DFT results

At the PBEsol level, trigonal cesium lithium hafnium fluoride CsLiHfF₆ [P312] shows a hole effective mass (harmonic mean over directions) of 2.358 m_e, a modulus of rigidity (Hill average) of 10.22 GPa, an aggregate Young's modulus Y (VRH) of 26.79 GPa, a C11 of 41.56 GPa and a C12 of 18.51 GPa.
According to rigid-ion Morse (force field), α-lithia (uniaxial ε_[001] = +4.5%, ε_⊥ = 0) has a lowest zone-centre optic mode frequency (negative when imaginary) of 426.5 cm-1.
At the r2SCAN level, ZnN2 [C2/m] (on the lattice of HgN2) shows a calculated E_g of 0.2 eV.
At the PBEsol level, trigonal AlSiO₃ [P3̄1m] shows a C13 of 73.41 GPa, a C33 of 239.7 GPa, a C44 of 58.96 GPa, a Hill-averaged Poisson ratio of 0.261, an isotropic aggregate V_P of 9.328 km/s and an aggregate shear-wave velocity V_S of 5.303 km/s.
At the TASK level, trigonal thallium cadmium indium chloride TlCdInCl₆ [P312] shows a hole effective mass (harmonic mean over directions) of 1.006 m_e.
According to r2SCAN, cubic W₆GeSi [Pm3̄] has a formation energy per atom of 0.1 eV atom⁻¹.
At the optPBE-vdW level, monoclinic BaSr₂Tl₃S₃Cl₃ [Cm] shows a calculated minimum direct band gap of 2.696 eV.
At the PBEsol level, monoclinic Rb₂HfBr₄I₂ [C2/m] (-2.4% [010] uniaxial strain) (remark: without LO-TO splitting) shows a maximum zone-center phonon frequency (no LO-TO splitting) of 200 cm-1.
At the LDA level, cubic Mg₂Y intermetallic [Fd3̄m] shows a density of states within about 0.2 eV of the Fermi energy of 1.183 states/eV per atom.
According to r2SCAN, Heusler TaCo₂Al has a unit-cell edge length a of 5.921 Å, a ρ of 10.43 g cm⁻³, an average distance from each atom to its closest neighbor of 2.564 Å, a shortest Co nearest-neighbour distance of 2.564 Å and a longest Co–X distance (X = first-shell neighbor) of 2.564 Å. Experiment gives it a = 5.93 Å (298 K).
At the r2SCAN level, Ba2CuZnGe2 [P-6m2] (on the lattice of Ba2CuZnSn2) shows a calculated E_g of 0.0 eV.
According to PBEsol, InGa4P2Sb3 [R3m] (at 1 GPa) has a density of states within about 0.2 eV of the Fermi energy of 0.032 states/eV per atom.
According to PBEsol, orthorhombic zirconium indium nitride Zr₃InN [Pmmm] has a lowest zone-centre optic mode frequency (negative when imaginary) of 93.61 cm-1, an electron-phonon coupling constant λ of 0.799 and an electron mean free path at 300 K of 3.117 nm.
According to r2SCAN, cubic Ba₂AlNbO₆ (barium aluminum niobate) [Fm3̄m] has an elastic Debye temperature θ_D of 572.6 K.
According to PBEsol, RbYIn2F6 [R3] (at 6 GPa) has a change in cell volume of -19.83 %.
According to PBEsol, hexagonal magnesium boron nitride (remark: without LO-TO splitting) has a maximum zone-center phonon frequency (no LO-TO splitting) of 1811 cm-1.
At the LDA level, chalcopyrite BeCN₂ shows a volume per atom of 6 Å³ per atom.
According to HSEsol, SnGe [P-3m1] has a calculated E_g of 0.0 eV.
According to r2SCAN, rhombohedral beryllium zinc selenide Be₃Zn₂Se₅ [R3m] has a m_e* of 0.37 m_e.
According to PBEsol, rhombohedral calcium scandium hafnium oxide CaSc₂HfO₆ [R3̄] (remark: doubtful) has a hole effective mass (harmonic mean over directions) of 1.133 m_e.
At the PBEsol level, tetragonal hafnium copper arsenide Hf₂CuAs₄ [P4̄m2] shows a bulk resistivity at room temperature of 14 uOhm cm.
At the r2SCAN level, cubic Cs₃TeO₄F [P4̄3m] ((111) biaxial strain, ε = +1.5%) (remark: without LO-TO splitting) shows a maximum zone-center phonon frequency (no LO-TO splitting) of 791 cm-1.
According to WC, tetragonal Mg₂SSe [P4̄m2] (uniaxial ε_[001] = +2.4%, ε_⊥ = 0) has a calculated minimum direct band gap of 2.578 eV.
At the CAM-B3LYP level, trigonal Pb₂SnS₂Te [P3̄m1] shows a calculated minimum direct band gap of 2.831 eV.
According to HSE06, tetragonal La₃Ga₂ intermetallic [I4/mmm] ((001) biaxial strain, ε = -3%) has a density of states within about 0.2 eV of the Fermi energy of 0.894 states/eV per atom.
At the HSE06 level, rhombohedral Cd₂Zn₃Se₂Te₃ [R3m] shows a volume per atom of 29 Å³ per atom.
According to PBEsol+D3(BJ), trigonal Hg₄STe₃ [P3m1] has a formation energy per atom of -0.1 eV atom⁻¹.
According to r2SCAN+D3(BJ)-ATM, Cs2KLa3Te3Se3 [P1] has a direction-averaged optical dielectric constant of 5.128 and a directionally averaged long-wavelength refractive index of 2.264.
At the PBEsol level, rhombohedral HgInPSe [R3m] shows a modulus of rigidity (Hill average) of 22.31 GPa, an aggregate Young's modulus Y (VRH) of 59.39 GPa, a C11 of 91.25 GPa, a C12 of 39.72 GPa, a C13 of 39.36 GPa and a C33 of 109.2 GPa.
At the r2SCAN level, CrB-type tantalum monoboride (+1.6% equibiaxial strain in (001), other strain components zero) shows a density of states within about 0.2 eV of the Fermi energy of 0.214 states/eV per atom, an average band velocity magnitude at E_F of 6.531 10⁵ m/s, an E(ε) − E(0) of 12.35 meV atom⁻¹ and a mean in-plane stress σ_∥ (positive = tensile) of 10.55 GPa.
According to PBEsol+U, EuAg5 [F-43m] has a net spin moment of 1.2 μB/atom.
At the GAM level, Li2LaInO4 [I-42m] shows a lowest zone-centre optic mode frequency (negative when imaginary) of 129.2 cm-1, a direction-averaged optical dielectric constant of 4.137, a directionally averaged long-wavelength refractive index of 2.034 and a n_e − n_o of -0.020.